DFT results

compound & system & functional & remark & result \\
\hline
gas-phase dissociative electron attachment e⁻ + AlBr3(PMe3) → AlBr2(PMe3)⁻ + Br & - & PBE0-D3(BJ)//ωB97X-D3(BJ) & not checked against measurements & thermochemical threshold energy at 0 K 3.01 eV \\
monoclinic ZrO₂ & F–Ge complex (Fᵢ–Ge_{Zr}), charge -1, on the O site with 3 Zr at 2.05 to 2.16 Å, atom: Ge with 5 O at 1.81 to 2.28 Å, part of the defect & r²SCAN ΔSCF & such values missed their lab check & core-level Ge 2p binding-energy shift (relative to Ge on Zr's site at charge 0) 0.14 eV; initial-state part of the Ge 2p shift (relative to Ge on Zr's site at charge 0) 0.09 eV; final-state (screening) part of the Ge 2p shift (relative to Ge on Zr's site at charge 0) 0.05 eV \\